Calculated properties

crystal	system	theory	remark	result
AlN in the flat-layer P6_3/mmc-type hexagonal structure (planarity imposed), with Mg on 25% and Mo on 8.33% of cation sites	cell and ions relaxed to zero stress, single Al$_{32}$Mg$_{12}$Mo$_4$N$_{48}$ SQS cell	DFT (r2SCAN)	not checked against measurements	cell parameter a 3.387 Å; cell length c 4.231 Å
anatase TiO2 with 1 Hf for Ti in 8 formula units	(001) film at 0% biaxial strain, space group P-42m, the ideal anatase cell's axes a ≤ b	r²SCAN+rVV10	not checked against measurements	lattice parameter along the a axis 3.800 Å; b lattice parameter 3.800 Å; unit-cell dimension c 9.676 Å; V per formula unit 34.92 Å³